We ran r2SCAN on orthorhombic ordered Cs<sub>0.5</sub>Rb<sub>1.5</sub>PBr<sub>5</sub> in Pmm2, orthorhombic (in the CsRb<sub>3</sub>P<sub>2</sub>Cl<sub>10</sub> lattice) and found that its Debye temperature derived from elastic moduli is 177.0 K.
We ran PBEsol on Ta3W3Cr2 in Immm and found that its Debye temperature derived from elastic moduli is 348.6 K.
We ran PBEsol on tetragonal TaRh<sub>2</sub>Al in P4/mmm, tetragonal and found that its Debye temperature derived from elastic moduli is 427.5 K.
We ran PBEsol on Cd2SiO4 in Pbam and found that its Debye temperature derived from elastic moduli is 442.7 K.
We ran PBEsol on rhombohedral YAlCO in R-3m, rhombohedral and found that its Debye temperature derived from elastic moduli is 683.4 K.
When tetragonal AgScSiSe<sub>4</sub> in I-4, tetragonal is calculated with PBEsol, the Debye temperature derived from elastic moduli is 161.3 K.
When monoclinic Na<sub>2</sub>AgBiS<sub>4</sub> in P2, monoclinic is calculated with PET-OMAD-S (machine-learned potential), the Debye temperature derived from elastic moduli is 229.4 K.
We ran r2SCAN on TiCuGa2 in Cmcm and found that its Debye temperature derived from elastic moduli is 376.0 K.
When orthorhombic TaW<sub>3</sub>Cu<sub>2</sub> in Cmmm, orthorhombic is calculated with r2SCAN, the Debye temperature derived from elastic moduli is 306.3 K.
We ran LDA on trigonal Bi<sub>2</sub>CN<sub>2</sub>O<sub>2</sub> in P-3m1, trigonal and found that its Debye temperature derived from elastic moduli is 254.0 K.
We ran PBEsol on monoclinic ordered Cd<sub>0.2</sub>Zn<sub>0.8</sub>Se<sub>0.6</sub>Te<sub>0.4</sub> in Cm, monoclinic and found that its Debye temperature derived from elastic moduli is 230.6 K.
We ran PET-OMAD-S (machine-learned potential) on orthorhombic ordered In<sub>0.5</sub>Al<sub>3.5</sub>NAs<sub>3</sub> in Pmm2, orthorhombic and found that its Debye temperature derived from elastic moduli is 351.8 K.
We ran PET-OMat-S (machine-learned potential) on monoclinic Mn<sub>2</sub>Fe<sub>2</sub>PtNi<sub>3</sub> in C2/m, monoclinic and found that its Debye temperature derived from elastic moduli is 355.2 K.
We ran MACE-MPA-0 (machine-learned potential) on monoclinic molybdenum diphosphide in C2/m, monoclinic and found that its Debye temperature derived from elastic moduli is 523.1 K.
We ran PET-OMat-S (machine-learned potential) on orthorhombic HfIrSn in Pnma, orthorhombic and found that its Debye temperature derived from elastic moduli is 204.1 K.
When BaPbPCl in R3m is calculated with optB88-vdW, the Debye temperature derived from elastic moduli is 177.6 K.